{"compound": "triclinic As₂BaSe₆Te₂(110) surface", "space_group": "No. 2", "system": "8.6 Å film", "method": "PET-OMat-S (machine-learned potential)", "surface energy [J/m²]": 0.10}
{"compound": "tetragonal AlCu₄(101) surface", "space_group": "No. 87", "system": "9.2 Å film", "method": "DFT-HSE06", "density of states within about 0.2 eV of the Fermi level [states/eV per atom]": 0.222}